Computed values

Task: estimate the CCSD(T)//ωB97X-D3(BJ) result for the gas-phase dissociative ionization e⁻ + SiHMe2Cl → SiHMeCl⁺ + CH3 + 2 e⁻ (remark: not checked against measurements).
Answer: thermochemical threshold at 0 K 11.17 eV

Q: What does ωB97M-V//ωB97X-D3(BJ) give for dissociative electron capture by gaseous FeF(CO)3 to form the FeF(CO)2⁻ anion and neutral CO (remark: not checked against measurements; a ground state's spin is unsure; spin-contaminated)?
A: The thermochemical threshold at 0 K is -0.93 eV.

Task: estimate the r²SCAN-D4//ωB97X-D3(BJ) result for fragmentation of a free CuO molecule into Cu⁺ + O⁻ by inelastic electron scattering (remark: not checked against measurements).
Answer: thermochemical threshold at 0 K 9.95 eV

Task: estimate the r²SCAN-D4//ωB97X-D3(BJ) result for the gas-phase dissociative ionization e⁻ + ZnMe(dmp) → ZnMe⁺ + dmp + 2 e⁻ (dmp: 3-dimethylaminopropyl) (remark: not checked against measurements).
Answer: thermochemical threshold at 0 K 10.56 eV

Task: estimate the ωB97M-V//ωB97X-D3(BJ) result for the gas-phase dissociative ionization e⁻ + MoF5(NHMe) → MoF4(NHMe) + F⁺ + 2 e⁻ (remark: not checked against measurements).
Answer: thermochemical threshold at 0 K 20.54 eV

Q: What does ωB97M-V//ωB97X-D3(BJ) give for the Sb(OH)2⁺ + OH⁻ channel in the electron-impact ion-pair dissociation of gas-phase Sb(OH)3 (remark: not checked against measurements)?
A: The thermochemical threshold at 0 K is 9.52 eV.

Q: What does B2GP-PLYP-D3(BJ)//ωB97X-D3(BJ) give for the gas-phase ion-pair process e + SnCl3(NiPr2) → SnCl2(NiPr2)⁺ + Cl⁻ + e with the cation as an ion–neutral complex (remark: not checked against measurements)?
A: The thermochemical threshold at 0 K is 5.35 eV.

Q: What does ωB97M-V//ωB97X-D3(BJ) give for the gas-phase ion-pair formation e⁻ + MoO2EtCl → Mo(O)EtCl⁺ + O⁻ + e⁻ (remark: not checked against measurements; unsure, as CCSD(T) disagrees)?
A: The thermochemical threshold at 0 K is 12.31 eV.

Task: estimate the PBE0-D3(BJ)//ωB97X-D3(BJ) result for the electron-attachment-induced fragmentation of vapor-phase CF2BrI into CFBrI⁻ and neutral F (remark: not checked against measurements).
Answer: thermochemical threshold at 0 K 2.36 eV

Q: What does CCSD(T)//ωB97X-D3(BJ) give for the C⁻ + CF⁺ ion-pair channel of gas-phase C2F under electron impact (parent molecule: fluoroethynyl radical) (remark: not checked against measurements)?
A: The thermochemical threshold at 0 K is 12.93 eV.

Q: What does PBE0-D3(BJ)//ωB97X-D3(BJ) give for the gas-phase dissociative electron attachment e⁻ + Mo(NtBu)F → MoF + NtBu⁻ (remark: not checked against measurements)?
A: The thermochemical threshold at 0 K is 4.47 eV.

Q: What does B2GP-PLYP-D3(BJ)//ωB97X-D3(BJ) give for the gas-phase ion-pair formation e⁻ + C6H5Cl → C6H4Cl⁺ (SMILES Clc1[c]cccc1) + H⁻ + e⁻ (parent molecule: chlorobenzene) (remark: not checked against measurements)?
A: The thermochemical threshold at 0 K is 12.96 eV.

Task: estimate the PBE0-D3(BJ)//ωB97X-D3(BJ) result for dissociative electron ionisation of an isolated SnHCl3 molecule into SnHCl2⁺, atomic chlorine and 2 outgoing electrons (remark: not checked against measurements).
Answer: thermochemical threshold at 0 K 11.92 eV

Q: What does PBE0-D3(BJ)//ωB97X-D3(BJ) give for the electron-attachment-induced fragmentation of vapor-phase LuOF into LuO⁻ and neutral F (remark: not checked against measurements)?
A: The thermochemical threshold at 0 K is 4.05 eV.

Q: What does r²SCAN-D4//ωB97X-D3(BJ) give for dissociative electron capture by gaseous SnCl4(OH2) to form atomic chlorine and SnCl3(OH2)⁻ (a loose cluster of fragments) (remark: not checked against measurements)?
A: The thermochemical threshold at 0 K is -0.62 eV.

Task: estimate the CCSD(T)//ωB97X-D3(BJ) result for the gas-phase dissociative electron attachment e⁻ + InH(OiPr) → In(OiPr)⁻ + H (remark: not checked against measurements).
Answer: thermochemical threshold at 0 K 0.62 eV

Task: estimate the r²SCAN-D4//ωB97X-D3(BJ) result for the gas-phase dissociative electron attachment e⁻ + CF3CF=CHF → CHFCFCF2 + F⁻ (parent molecule: (Z)-1,2,3,3,3-pentafluoropropene) (remark: not checked against measurements).
Answer: thermochemical threshold at 0 K 1.52 eV

Task: estimate the ωB97M-V//ωB97X-D3(BJ) result for dissociative ionization of gaseous Mn(CO)2 by electron impact to give Mn(CO) + CO⁺ + 2 e⁻ (remark: not checked against measurements; a ligand is only loosely held, with no true bond).
Answer: thermochemical threshold at 0 K 14.23 eV

Task: estimate the B2GP-PLYP-D3(BJ)//ωB97X-D3(BJ) result for the gas-phase dissociative electron attachment e⁻ + CoI(CO)2 → Co(CO)2⁻ + I (remark: not checked against measurements; a ground state's spin is unsure).
Answer: thermochemical threshold at 0 K 2.35 eV

Task: estimate the PBE0-D3(BJ)//ωB97X-D3(BJ) result for electron-impact dissociative attachment of IrO2Br gas forming IrOBr and O⁻ (remark: not checked against measurements).
Answer: thermochemical threshold at 0 K 3.53 eV

Q: What does CCSD(T)//ωB97X-D3(BJ) give for the gas-phase dissociative ionization e⁻ + Mn(EtCp) → Mn + EtCp⁺ + 2 e⁻ (remark: not checked against measurements; a ground state's spin is unsure)?
A: The thermochemical threshold at 0 K is 10.51 eV.

Task: estimate the r²SCAN-D4//ωB97X-D3(BJ) result for the gas-phase dissociative electron attachment e⁻ + CoI(CO)3 → CoI(CO)2⁻ + CO (remark: not checked against measurements; a ground state's spin is unsure).
Answer: thermochemical threshold at 0 K -1.00 eV

Task: estimate the B2GP-PLYP-D3(BJ)//ωB97X-D3(BJ) result for the gas-phase EI fragmentation pathway B(O)H + e⁻ → BH + O⁺ + 2e⁻ (remark: not checked against measurements).
Answer: thermochemical threshold at 0 K 23.28 eV

Q: What does r²SCAN-D4//ωB97X-D3(BJ) give for the gas-phase dissociative ionization e⁻ + Ru(CO)3(tBu-dad) → Ru(CO)3⁺ + tBu-dad + 2 e⁻ (tBu-dad: 1,4-di-tert-butyl-1,4-diazabutadiene) (remark: not checked against measurements)?
A: The thermochemical threshold at 0 K is 10.64 eV.

Task: estimate the ωB97M-V//ωB97X-D3(BJ) result for the gas-phase dissociative electron attachment e⁻ + SiH2(NCO) → SiH(NCO) + H⁻ (remark: not checked against measurements).
Answer: thermochemical threshold at 0 K 1.64 eV

Q: What does ωB97M-V//ωB97X-D3(BJ) give for the gas-phase dissociative ionization e⁻ + CrO2Cl2 → CrO2Cl⁺ + Cl + 2 e⁻ (remark: not checked against measurements)?
A: The thermochemical threshold at 0 K is 13.55 eV.

Task: estimate the ωB97M-V//ωB97X-D3(BJ) result for the gas-phase ion-pair formation e⁻ + InEt2(hmds) → InEt2⁺ + hmds⁻ + e⁻ (hmds: bis(trimethylsilyl)amido) (remark: not checked against measurements).
Answer: thermochemical threshold at 0 K 6.78 eV

Task: estimate the ωB97M-V//ωB97X-D3(BJ) result for the gas-phase dissociative ionization e⁻ + LaBr2 → LaBr⁺ + Br + 2 e⁻ (remark: not checked against measurements).
Answer: thermochemical threshold at 0 K 10.08 eV

Task: estimate the r²SCAN-D4//ωB97X-D3(BJ) result for the gas-phase dissociative electron attachment e⁻ + SnCl3(NEt2) → SnCl3 + NEt2⁻ (remark: not checked against measurements).
Answer: thermochemical threshold at 0 K 1.61 eV

Task: estimate the CCSD(T)//ωB97X-D3(BJ) result for the gas-phase reaction e + MoCl → Cl⁺ + Mo + 2e (remark: not checked against measurements).
Answer: thermochemical threshold at 0 K 16.62 eV

Task: estimate the CCSD(T)//ωB97X-D3(BJ) result for dissociative electron ionisation of isolated Si(NH3) (products: Si⁺, NH3, 2 e⁻) (remark: not checked against measurements).
Answer: thermochemical threshold at 0 K 9.03 eV

Task: estimate the r²SCAN-D4//ωB97X-D3(BJ) result for the gas-phase dissociative ionization e⁻ + PtMe3(OH) → PtMe3⁺ + OH + 2 e⁻ (remark: not checked against measurements).
Answer: thermochemical threshold at 0 K 9.58 eV